Computed values

Q: What does rev-vdW-DF2 give for AlB2N3 (Cm)?
A: The frequency of the lowest Γ-point optical mode (negative values denote imaginary frequencies) is 153.1 1/cm, the average κ_L at 300 K is 162.7 W m⁻¹ K⁻¹ and the directionally averaged lattice thermal conductivity at 300 K without isotope scattering is 169.7 W m⁻¹ K⁻¹.

Q: What does vdW-DF-cx+SOC give for Nb2Os (P-3m1, trigonal)?
A: The density of states within about 0.2 eV of the Fermi energy is 0.447 states/eV per atom.

Task: estimate the HSE06 result for Hf2PtNiGe2 (R3m) (on the lattice of Ti2PtNiGe2) (remark: without LO-TO splitting).
Answer: ω_max(Γ) 295 1/cm

Task: estimate the PBEsol result for TiSi3O8 (P-4, tetragonal) (remark: without LO-TO splitting).
Answer: ω_max(Γ) 1154 1/cm

Q: What does PBEsol give for Fr2GeCl4 (I4/mmm, tetragonal)?
A: The calculated E_g (direct) is 1.438 eV.

Q: What does WC give for Cu2HgSiSeS2Te (Cm, monoclinic) (ε_[100] = -0.5%, uniaxial)?
A: The calculated E_g (direct) is 0.294 eV.

Q: What does r2SCAN+D3(BJ)-ATM give for BeZn2S3 (Imm2)?
A: The V/N is 17.5 Å³ per atom.

Task: estimate the PBEsol result for CuGeAsS (R3m, rhombohedral) (using the CuGeAsSe cell parameters).
Answer: density of states within about 0.2 eV of the Fermi energy 0.113 states/eV per atom

Q: What does r2SCAN+D3(BJ) give for HfSnSe3S (Cm, monoclinic)?
A: The orientationally averaged effective hole mass (harmonic average) is 0.334 m0, the maximum zone-centre phonon frequency ω_max of the modelled cell is 311.0 1/cm and the alloy formation enthalpy from the P3m1 parent compounds HfSnS4 and HfSnSe4 is 4.493 meV/atom.

Task: estimate the PBEsol result for TiMo3CN3 (P3m1, trigonal).
Answer: resistivity ρ at 300 K 64.4 μΩ-cm

Q: What does SCAN give for ordered AlAs0.25Sb0.75 (P-4m2, tetragonal)?
A: The calculated electronic band gap is 1.14 eV.

Task: estimate the SOGGA11 result for Li2NaAuO (P4/mmm, tetragonal).
Answer: CBM effective mass 0.17 m0